Computed values

- Zr2Mo in C2/m, on the lattice of Ti2Mo: DFT-r2SCAN bulk resistivity at room temperature 27.2 μΩ cm
- AgAlSn in #216: DFT-r2SCAN (remark: doubtful: two programs disagree under PBEsol) bulk resistivity at room temperature 17.2 μΩ cm
- ZrReSi in P-62m: DFT-r2SCAN bulk resistivity at room temperature 46.8 μΩ cm
- Nb2Ru in #139: DFT-r2SCAN bulk resistivity at room temperature 30.2 μΩ cm
- WMo5 in C2/m: DFT-r2SCAN bulk resistivity at room temperature 5.8 μΩ cm
- IrAl2 in #189: DFT-r2SCAN bulk resistivity at room temperature 10.2 μΩ cm
- TiNb2N3 in #8: DFT-PBEsol bulk resistivity at room temperature 27.8 μΩ cm
- SrZn2Al2 in #139: DFT-PBEsol bulk resistivity at room temperature 10.0 μΩ cm